First-principles data

Formula & Case & Theory & Remark & Lowest segregation energy E$_{seg}$,min with respect to the most stable solute site in bulk Rh (negative if bound) [eV] \\
\hline
Cu at the Σ = 9 (114)[1-10] symmetric tilt grain boundary in fcc Rh & 0.82 solute atoms per nm² & DFT-PBEsol & the same calculation in r2SCAN missed its lab check & -0.26 \\